1. amorphous Ga2O3, Ga atom (bonded to 5 O; 3.88 Å from the defect) at an O vacancy (charge +2; the missing O was bonded to 3 Ga; nearest metals Ga at 1.8 Å, Ga at 2.1 Å, Ga at 2.4 Å, Ga at 2.8 Å and Ga at 3.3 Å): r²SCAN (remark: such values missed their lab check; a learned potential made the glass; the structure isn't a minimum in HSE06; includes a lasting rearrangement of the glass) C_Q(⁷¹Ga) 13.9 MHz, asymmetry parameter η of the electric field gradient tensor 0.54